the gas-phase reaction Mo(MeCp)(CO)2(NO) + SiH(OSiH3)3 → MoH(CO)2(NO) + Si(OSiH3)3(cyclo[C(CH3)CHCHCHCH]), second reactant: a molecular model of a hydride; surface modeled: silica
functional: transition-state theory with Eckart tunneling on r2SCAN-D4//ωB97X-D3(BJ)
remark: not checked against measurements
log10 of the high-pressure-limit rate constant (cm³ molecule⁻¹ s⁻¹) at 100 °C: -49.4
log10 of the high-pressure-limit rate constant (cm³ molecule⁻¹ s⁻¹) at 200 °C: -41.8
log10 of the high-pressure-limit rate constant (cm³ molecule⁻¹ s⁻¹) at 300 °C: -37.5
log10 of the high-pressure-limit rate constant (cm³ molecule⁻¹ s⁻¹) at 400 °C: -34.4

α-Al<sub>2</sub>O<sub>3</sub> (R-3c), C-Ge pair (C<sub>O</sub>–Ge<sub>Al</sub>), charge +1, spin 1, about C1 symmetry, nucleus: C with 1 Ge at 1.86 Å and 3 Al at 1.98 to 2.19 Å, part of the defect and with the most spin
functional: r2SCAN on HSE06 geometries
net unpaired spin inside the atomic Voronoi polyhedron: 1.432 electrons

hydroxyl-terminated MgO(111) with 13.1 bridging OH groups per square nanometer, O atom (in C5H5MgO3; bonded to C and O; one of 2 alike) of the adsorbed product of the step O-Mg(C5H5)* + O3 → O-Mg(C5H5O3)* (earlier: MgCp2 binds at O-H and loses Cp as CpH), surface coverage 1.09 nm⁻²
functional: r2SCAN on r2SCAN+rVV10 geometries
remark: the product may have lower forms; less sure, as electrons probably drifted into a level that the hole pulls down
Bader charge on O in the core-hole state, including the charge of the hole: -0.31 e
gain in QTAIM electron population of the adsorbate due to the core hole (exaggerates the charge transfer): 0.09

wurtzite GaN (P63mc), Sn on Ga's site next to interstitial F, charge +1, C1 symmetry
functional: HSE06 at r2SCAN's lattice
smallest bond length r(F–Ga) at the defect centre: 1.898 Å

germanium dangling bond with two Si back-bonds and one Ge back-bond near the SiO<sub>2</sub>/Si<sub>0.75</sub>Ge<sub>0.25</sub>(001) interface, Si<sub>0.75</sub>Ge<sub>0.25</sub> relaxed, 0.9 Å into the Si0.75Ge0.25 from interface 1, total charge 0, reaction: Ge• + H2O → Ge-OH + H
functional: r²SCAN
remark: one path at one site in one model; the released atom ends up bonded, not free; only H's modes are counted; not checked against measurements
zero-point energy of the transition state minus that of the reactant state, with hydrogen: -0.222 eV
ZPE correction to the forward barrier (D): -0.157 eV
ZPE(transition state) − ZPE(final state) for hydrogen: -0.082 eV
zero-point energy correction to the reverse barrier for deuterium: -0.058 eV
change in reaction energy due to zero-point energy, for hydrogen: -0.140 eV
zero-point vibrational energy (ZPVE) correction to the energy of reaction, deuterium case: -0.099 eV

Ru(acac)2(CO)<sub>2</sub>* → Ru(acac)(CO)<sub>2</sub>* + acac* on Ru(10-15) with 8.9 H nm⁻² preadsorbed, 1.69 nm² cell, acac: acetylacetonate
functional: RPBE//rev-vdW-DF2
remark: the barrier may be too high, as the path starts above the reactants' lowest state; any barrier to entering the layer is left out; DFT didn't follow the whole path
E<sub>a</sub>,app (from the gas-phase reactant): 2.07 eV

reaction 5 Ti(C6H6)2(g) + 3/2 Si3H8(g) → Ti5Si3(s) + 10 C6H6(g) + 3 H2(g) + 3/2 SiH4(g)
functional: CCSD(T) with measured sublimation enthalpies and rev-vdW-DF2's formation energy of the solid
298 K reaction enthalpy: -6.40 eV

amorphous indium gallium zinc oxide with an atomic ratio of In:Ga:Zn = 1:3:6, Zn atom (neighbours O at 1.89, 1.96, 1.97 and 2.10 Å; nearest metal Zn at 2.88 Å), quenched, defect-free, sample ID 8
functional: r²SCAN
remark: not checked against measurements; a learned potential made the glass
initial-state ΔBE(Zn 1s) vs. the Zn mean in the defect-free film: -0.53 eV